Simulation summary

We ran DFT-r2SCAN on a neutral missing tin atom in SnPdScLi [F-43m] (supercell of 32 atoms) and found that its mean outward relaxation of the nearest neighbours around the defect is -0.110 Å and its largest displacement of a host atom is 0.262 Å.
When Hg2AuAgS2 [P-1] is calculated with DFT-PBEsol, the G_VRH is 6.09 GPa, the Hill-averaged Young's modulus is 17.17 GPa, the Poisson's ratio (Voigt–Reuss–Hill average) is 0.410, the polycrystalline longitudinal sound velocity is 2.074 km s⁻¹, the transverse acoustic velocity vT in polycrystalline form is 0.808 km s⁻¹ and the Debye temperature from elastic constants is 96.11 K.